At the ωB97M-V/SMD//B3LYP-D4 level, the third transition state in the aqueous cleavage of the Si-O bond of Si(OH)3-OAl(OH)2(H2O) (a cluster model of a silicate of Al) by water (3 further explicit waters, in pure water, associative path; at this point: Si-O breaks) shows a Si-O Wiberg bond order (bond to the leaving group) of 0.21, an intrinsic atomic orbital charge on the central Si of 1.91 e and an intrinsic atomic orbital charge on the leaving O of -0.90 e. According to ωB97M-V/SMD//B3LYP-D4, the second intermediate in the aqueous cleavage of the Si-O bond of Si(OH)3-OTi(OH)3 (a cluster model of a silicate of Ti) by water (helped by H3PO4) (3 further explicit waters, etchant at 1 mol/L, associative path; at this point: adduct) has a Si-O Wiberg bond order (bond to the leaving group) of 0.47, an intrinsic atomic orbital charge on the central Si of 1.88 e and an intrinsic atomic orbital charge on the leaving O of -0.81 e. At the ωB97M-V/SMD//B3LYP-D4 level, the third transition state in the aqueous cleavage of the Si-O bond of SiF3-OB(OH)3⁻ (a cluster model of borosilicate glass) by HF2⁻ (3 further explicit waters, etchant at 1 mol/L, associative path; at this point: H transfer) (remark: continuum solvation is poor at so high a charge) shows a Si-O Wiberg bond order (bond to the leaving group) of 0.42, an intrinsic atomic orbital charge on the central Si of 1.98 e and an intrinsic atomic orbital charge on the leaving O of -0.73 e. At the ωB97M-V/SMD//B3LYP-D4 level, the intermediate in the aqueous cleavage of the Si-O bond of Si(CH3)3-OSiH3 (a cluster model of a low-k organosilicate) by water (helped by ethylenediamine) (3 further explicit waters, etchant at 1 mol/L, associative path; at this point: adduct) shows a Si-O Wiberg bond order (bond to the leaving group) of 0.41, an intrinsic atomic orbital charge on the central Si of 1.50 e and an intrinsic atomic orbital charge on the leaving O of -1.02 e. At the ωB97M-V/SMD//B3LYP-D4 level, INT2 for Si–O cleavage by H2SO4 in the SiO2 cluster model SiF3-OSi(OH)3 in aqueous solution (3 further explicit waters, etchant at 1 mol/L, its parts already together, associative path; at this point: adduct) shows a Si-O Wiberg bond order (bond to the leaving group) of 0.57, an intrinsic atomic orbital charge on the central Si of 1.96 e and an intrinsic atomic orbital charge on the leaving O of -1.03 e. At the ωB97M-V/SMD//B3LYP-D4 level, the third transition state in the aqueous cleavage of the Si-O bond of Si(OH)F2-OSiH3 (a cluster model of SiO2) by H3PO4 with H3O⁺ (3 further explicit waters, etchant at 1 mol/L, its parts already together, associative path; at this point: Si-O breaks) shows a Si-O Wiberg bond order (bond to the leaving group) of 0.20, an intrinsic atomic orbital charge on the central Si of 2.04 e and an intrinsic atomic orbital charge on the leaving O of -0.87 e. According to ωB97M-V/SMD//B3LYP-D4, the first transition state in the aqueous cleavage of the Si-O bond of Si(OH)2F-OSiH3 (a cluster model of SiO2) by H2SO4 (3 further explicit waters, etchant at 1 mol/L, its parts already together, associative path; at this point: Si-O forms) has a Si-O Wiberg bond order (bond to the leaving group) of 0.74, an intrinsic atomic orbital charge on the central Si of 1.97 e, an intrinsic atomic orbital charge on the leaving O of -1.02 e and a Si-O Wiberg bond order (forming bond) of 0.21. At the ωB97M-V/SMD//B3LYP-D4 level, the first transition state in the aqueous cleavage of the Si-O bond of Si(OSiH3)2F-OSiH3 (a cluster model of SiO2) by water (helped by NH3) (3 further explicit waters, etchant at 1 mol/L, associative path; at this point: Si-O forms and H transfer) shows a Si-O Wiberg bond order (bond to the leaving group) of 0.70, an intrinsic atomic orbital charge on the central Si of 1.95 e, an intrinsic atomic orbital charge on the leaving O of -1.00 e and a Si-O Wiberg bond order (forming bond) of 0.18.